{"formula": "a-In–Ga–Zn–O with cation ratio In:Ga:Zn = 4:2:3", "case": "O atom (of a hydroxyl; neighbours In at 2.14 Å (which has 6 O), In at 2.20 Å (6 O); H at 0.983 Å; 0.98 Å from the defect) at interstitial H (charge -1; as a hydroxyl; nearest metals Zn at 2.5 Å, In at 2.5 Å, In at 2.5 Å, In at 2.7 Å and Zn at 2.9 Å)", "xc": "r2SCAN ΔSCF", "remark": "a learned potential made the glass; it may ionize in a larger cell; metals trap two of the electrons, and in HSE06 such forms are almost never as stable as charge +1; without the cell's charged background, about 0.2 eV higher per unit of positive charge", "O 1s core-level shift (CLS) from the mean O binding energy in the pristine film [eV]": 1.15}
{"formula": "RuAl(110) (clean surface)", "case": "F atom (bonded to Al and Ru of the surface) of reacted HF (split into F (on Al and Ru) and H (on Ru)), areal coverage of 1.00 per square nanometer", "xc": "PBEsol ΔSCF on r2SCAN+rVV10 geometries", "remark": "not checked against measurements; other products may be lower", "F 1s binding energy shift relative to F bonded to H in gas-phase HF (work function of the adsorbate-free surface added) [eV]": -5.22}
{"formula": "bare Ru(0001) vs. methylated a-SiO2 as a SiOCH model (2.8 nm⁻² Si-CH3, 1.4 nm⁻² OH)", "case": "initial uptake of bis(cyclopentadienyl)ruthenium after the inhibitor acetylacetone (enol) (100 Pa; a layer with a one-molecule gap in each cell wherever it stays), p_precursor = 10 Pa", "xc": "transition-state theory on rev-vdW-DF2//r2SCAN+rVV10 (no better than guessing on published processes)", "remark": "this method missed its lab check on sticking probabilities; first steps on ideal surfaces, not a film's selectivity; one patch of a glass that a learned potential made; the slab may have a lower form; this approach missed its lab check on selectivity; uptake on Ru(0001) may be too high; uptake on SiOCH may be too low", "log10(R_Ru(0001)/R_SiOCH) for uptake at 150 °C": 22.3, "log10(R_Ru(0001)/R_SiOCH) for uptake at 250 °C": 17.2, "log10(R_Ru(0001)/R_SiOCH) for uptake at 350 °C": 14.0}
{"formula": "CCHO* + O* -> CCO* + OH* on Ir (211)", "xc": "rev-vdW-DF2", "remark": "not checked against measurements", "reaction energy for separately adsorbed reactants and products [eV]": 0.08}
{"formula": "an O vacancy with added 2 H near the interface of amorphous SiO2 on amorphous InGaZnO4 (model 2)", "case": "1.7 Å into the amorphous SiO2 from interface 1", "xc": "DFT-HSE06", "remark": "one site in one model; includes a wider rearrangement of the stack; the passivant doesn't stay bonded at the defect; an unsure charge correction; its depth differs with its charge; not checked against measurements", "passivation energy gain relative to 2 free H atoms (positive = bound), for the Fermi level at E_V in a-InGaZnO4 [eV]": 11.32, "E_b relative to 2 free H atoms (positive if bound), E_F at midgap of a-InGaZnO4 [eV]": 8.69}
{"formula": "O vacancy near the interface of a-Al2O3 on In2O3(001) in the bixbyite (Ia-3) structure", "case": "5.1 Å into the amorphous Al2O3 from interface 2, total charge 0, reaction: the O vacancy + H2 → 2 H on its cations", "xc": "DFT-HSE06", "remark": "one path at one site in one model; not checked against measurements", "FS energy referenced to the separated reactants, neutral site and gas-phase H2 [eV]": -0.92}
{"formula": "amorphous InGaZnO4 of low density (5.24 g/cm³)", "case": "O atom (bonded to 2 In and 1 Zn at 1.91 to 2.05 Å), defect-free, quenched sample 8", "xc": "DFT-r2SCAN", "remark": "such values missed their lab check; a learned potential made the glass", "¹⁷O quadrupole coupling constant (C_Q) [MHz]": 5.74, "electric-field-gradient (EFG) asymmetry η": 0.54}
{"formula": "bare CoSi2(111), ending in a Si-Co-Si trilayer", "case": "surface Si atom (bonded to 3 Co and 2 Si, and to Cl of the adsorbate; level with the adsorbate-free surface's top heavy atom) beside reacted SOCl2 (split into OS (on Co and Si) and 2 × Cl (on Co and Si)), coverage 0.91 per nm²", "xc": "RPBE ΔSCF on r2SCAN+rVV10 geometries", "remark": "its lab check passed, but had no case like this; other products may be lower", "Fermi-referenced Si 2p3/2 XPS binding energy calibrated to a single measured peak [eV]": 99.52, "binding energy offset of the silicon 2p3/2 photoemission peak from the substrate's own peak [eV]": 0.03}
{"formula": "the aqueous oxidation of the Ge-Ge bond of GeH2(GeH3)-GeH3 (a cluster model of germanium) by H2O2 with NH3", "case": "3 further explicit waters, etchant at 1 mol/L, its parts already together, one-step oxidation", "xc": "PBE0-D3(BJ)/SMD//B3LYP-D4", "remark": "this method missed its lab check", "relative Gibbs energy of the pre-reactive complex (25 °C, separated reactants as zero) [kJ/mol]": 21.2, "Gibbs energy of the transition state relative to the separated reactants (2 Ge-O bonds form, Ge-Ge breaks and O-O breaks, 25 °C) [kJ/mol]": 133.4, "ΔG(separated reactants → product complex) at 25 °C [kJ/mol]": -303.4}
{"formula": "beta-Ga2O3", "sg": "C2/m", "case": "vacancy–magnesium defect pair (V_O–Mg_Ga), charge 0, spin 1/2, on the O site with 3 Ga at a mean 1.91 Å and the Ga site with 6 O at a mean 2.00 Å, about C1 symmetry, nucleus: Mg with 5 O at 1.96 to 2.11 Å, part of the defect, 3.45 Å from the atom with the most spin", "xc": "PBEsol on HSE06 geometries", "remark": "this charge is never the stable one", "magnesium-25 quadrupole coupling constant eQV_zz/h [MHz]": 12.6, "spin density integrated over the atom's Voronoi cell [electrons]": 0.051}
{"formula": "Mo(110) with one threefold-site O atom per two top-layer Mo atoms (2×1 periodicity)", "case": "O atom (in O4Ru; bonded to Ru, and to 2 Mo of the surface) of reacted RuO4 (split into O3Ru (on Mo) and O (on Mo)), areal coverage of 0.89 per square nanometer", "xc": "r2SCAN ΔSCF on r2SCAN+rVV10 geometries", "remark": "its lab check passed, but had no case like this; other products may be lower", "Fermi-referenced O 1s XPS binding energy calibrated to a single measured peak [eV]": 530.08}
{"formula": "a-In–Ga–Zn–O with cation ratio In:Ga:Zn = 2:1:2", "case": "O atom (bonded to 2 In and 1 Zn at 1.90 to 2.08 Å), melt-quench model no. 1, without defects", "xc": "HSE06 on r2SCAN geometries", "remark": "such values missed their lab check; a learned potential made the glass", "¹⁷O quadrupole coupling constant (C_Q) [MHz]": 5.96}